Computed values

Formula & Symmetry & System & Method & Remark & Result \\
\hline
tetragonal MgAg2Cu & I-4m2 & neutral H interstitial, 36-atom cell & r2SCAN+SOC & - & near-Fermi-level density of states (DOS, window half-width ≈ 0.4 eV) 0.266 states/eV per atom \\
CuAl2-type AgIn2 & - & Y-for-Ag substitution, 25% Y & r²SCAN & - & near-Fermi-level density of states (DOS, window half-width ≈ 0.4 eV) 0.399 states/eV per atom \\
YZrPSe & R3m & neutral Y vacancy, 28-atom cell & GGA-PBEsol & - & near-Fermi-level density of states (DOS, window half-width ≈ 0.4 eV) 0.365 states/eV per atom \\
orthorhombic CaFe2Al3 & Cmcm & neutral Al antisite on the Fe site, 24-atom cell & WC & - & near-Fermi-level density of states (DOS, window half-width ≈ 0.4 eV) 0.634 states/eV per atom; spin polarization near the Fermi level -21.18 %; net spin magnetization integrated over the cell 9.987 μ_B; maximum local spin moment 1.812 μ_B \\
trigonal Sr3ScTi2O9 & P-3m1 & neutral Ti vacancy, 30-atom cell & r²SCAN & - & near-Fermi-level density of states (DOS, window half-width ≈ 0.4 eV) 0.819 states/eV per atom \\
Hf3Te2 & I4/mmm & Mg substituting for Hf (13-fold site), 1 in 15 & mBEEF & - & near-Fermi-level density of states (DOS, window half-width ≈ 0.4 eV) 0.538 states/eV per atom \\
tetragonal Zr2Si & I4/mcm & Ti-for-Si substitution, 1 in 8 & HSE & - & near-Fermi-level density of states (DOS, window half-width ≈ 0.4 eV) 0.560 states/eV per atom \\
hexagonal Zr3O & P6_322 & Mo-for-Zr substitution, 1 in 18 & BEEF-vdW & - & near-Fermi-level density of states (DOS, window half-width ≈ 0.4 eV) 0.702 states/eV per atom \\
TiTaRu6 & P4/mmm & neutral Ru-on-Ta antisite, 32-atom cell & r2SCAN+SOC & - & near-Fermi-level density of states (DOS, window half-width ≈ 0.4 eV) 1.084 states/eV per atom \\
Cu3AsS4 & Pmn21 & - & optPBE-vdW & - & near-Fermi-level density of states (DOS, window half-width ≈ 0.4 eV) 0.202 states/eV per atom \\
La4Te2SeS & P2/m & - & SOGGA & doubtful: the average over energy may be far from the value at the Fermi level itself, and can even change the other way & near-Fermi-level density of states (DOS, window half-width ≈ 0.4 eV) 0.546 states/eV per atom \\
tetragonal MnFe2Co9 & P4/mmm & - & r2SCAN-L & - & near-Fermi-level density of states (DOS, window half-width ≈ 0.4 eV) 0.945 states/eV per atom; spin polarization near the Fermi level -64.32 %; maximum local spin moment 3.393 μ_B \\
tetragonal MgSc2Zn & P4/mmm & neutral Sc antisite on the Mg site, 32-atom cell & r²SCAN & - & near-Fermi-level density of states (DOS, window half-width ≈ 0.4 eV) 0.966 states/eV per atom \\
monoclinic VPt2Se4Te2 & C2/m & Bi-for-Te substitution, 1 in 6 & optB88-vdW & - & near-Fermi-level density of states (DOS, window half-width ≈ 0.4 eV) 0.487 states/eV per atom; spin polarization near the Fermi level 43.98 %; net spin magnetization integrated over the cell 3.897 μ_B; maximum local spin moment 1.756 μ_B \\
tetragonal Ti2Co2Cu2GaAl & P-4m2 & neutral Ti vacancy (site 2 of 2), 32-atom cell & r2SCAN+SOC & - & near-Fermi-level density of states (DOS, window half-width ≈ 0.4 eV) 0.720 states/eV per atom \\
orthorhombic Sc6Ir5 & Immm & - & r²SCAN & - & near-Fermi-level density of states (DOS, window half-width ≈ 0.4 eV) 0.404 states/eV per atom; G_VRH 66.25 GPa; VRH Young's modulus 173.1 GPa; isotropic Poisson ratio (VRH) 0.306; aggregate compressional wave velocity VP 4.774 km/s; shear sound speed (polycrystalline) 2.523 km/s \\
tetragonal Y2Pt4CuGe3 & P-4m2 & neutral Pt interstitial, 30-atom cell & r²SCAN & - & near-Fermi-level density of states (DOS, window half-width ≈ 0.4 eV) 0.397 states/eV per atom \\
hexagonal Ag2Al & P-62m & neutral Al vacancy (site 1 of 2), 27-atom cell & HISS & doubtful & near-Fermi-level density of states (DOS, window half-width ≈ 0.4 eV) 0.162 states/eV per atom \\
tetragonal V2Ru & I4/mmm & - & r²SCAN & - & near-Fermi-level density of states (DOS, window half-width ≈ 0.4 eV) 0.751 states/eV per atom \\
tetragonal Pt3Cu2Al10 & I4/mmm & neutral Al vacancy (next to 4 Cu), 30-atom cell & r²SCAN & - & near-Fermi-level density of states (DOS, window half-width ≈ 0.4 eV) 0.373 states/eV per atom \\
monoclinic GeSi6C6Sn & Cm & neutral C vacancy (site 4 of 6), 28-atom cell & MS-B86bl & - & near-Fermi-level density of states (DOS, window half-width ≈ 0.4 eV) 0.111 states/eV per atom \\
tetragonal CsZn4As3 & P4/mmm & neutral As vacancy (4-fold site), 32-atom cell & GGA-PBEsol & - & near-Fermi-level density of states (DOS, window half-width ≈ 0.4 eV) 0.145 states/eV per atom \\
orthorhombic TaW4Mo3 & Pmmm & Re-for-Mo substitution (site 1 of 2), 1 in 12 & BEEF-vdW & - & near-Fermi-level density of states (DOS, window half-width ≈ 0.4 eV) 0.473 states/eV per atom \\
trigonal SnGeSi4 & P-3m1 & - & vdW-DF3-opt1 & - & near-Fermi-level density of states (DOS, window half-width ≈ 0.4 eV) 0.119 states/eV per atom \\
tetragonal TaMoN & P4/nmm & - & GGA-PBEsol & - & near-Fermi-level density of states (DOS, window half-width ≈ 0.4 eV) 0.280 states/eV per atom \\
WTlOBr4 & P-1 & P substituting for O, 1 in 4 & rVV10 & - & near-Fermi-level density of states (DOS, window half-width ≈ 0.4 eV) 0.500 states/eV per atom \\
trigonal Fr2NbF6 & P-3m1 & - & rMS-RPBEl & - & near-Fermi-level density of states (DOS, window half-width ≈ 0.4 eV) 0.924 states/eV per atom \\
HfZr2Se3Te3 & - & Br-for-Te substitution (site 3 of 3) in a sheet, 1 in 9 & r2SCAN+SOC & doubtful & near-Fermi-level density of states (DOS, window half-width ≈ 0.4 eV) 0.255 states/eV per atom \\
MgPd2Ga & P4/mmm & neutral Ga-on-Mg antisite, 32-atom cell & HSE & - & near-Fermi-level density of states (DOS, window half-width ≈ 0.4 eV) 0.335 states/eV per atom \\
triclinic Hf5ZrTi2N4 & P1 & neutral Hf antisite on the Ti site, 36-atom cell & GGA-PBEsol & - & near-Fermi-level density of states (DOS, window half-width ≈ 0.4 eV) 0.458 states/eV per atom \\
tetragonal Sc5Se4 & I4/m & - & HISS & - & near-Fermi-level density of states (DOS, window half-width ≈ 0.4 eV) 0.643 states/eV per atom \\
rhombohedral Zr2WTi2C5 & R3m & Al-for-Zr substitution (site 1 of 2), 1 in 8 & HSE & doubtful: the cell isn't fully relaxed & near-Fermi-level density of states (DOS, window half-width ≈ 0.4 eV) 0.157 states/eV per atom \\